rhombohedral NbSeF$_9$ (#146); r²SCAN+rVV10; bulk modulus 15 GPa
orthorhombic BaY$_2$NiO$_5$ (#71); r²SCAN+U; bulk modulus 144 GPa
rhombohedral La$_3$Rh$_2$ (#148); DFT (r2SCAN); bulk modulus 59 GPa
trigonal La$_2$PI$_2$ (#164); r²SCAN+D4; bulk modulus 24 GPa